First-principles data

Crystal  Space group  System  Method  Remark  Specific surface energy [J m⁻²]  observed
CdO (cadmium monoxide)  F-43m  (110) slab, 10.8 Å film  DFT (PBEsol)  -  0.81  CdO (Fm-3m): mean surface energy = 0.5 J/m² (rough surface enthalpy from heat of dissolution of powder, heat of solution calorimetry)
Li2AgAlN2  Pmn2_1  (100) slab, 4.8 Å film  PET-OMat-S (machine-learned potential)  doubtful: the cells may differ in a second way, such as a distortion that only some of them made, so their differences needn't come from the stated change  0.99  -
NiSi2 (nickel disilicide)  Fm-3m  (110) slab, 3.8 Å film  DFT (PBE)  doubtful: it includes the strain energy of another functional's geometry  1.28  -
GaB2As3  Imm2  (100) slab, 7.2 Å film  PET-MAD-S 1.6+D3(BJ) (machine-learned potential)  -  1.16  -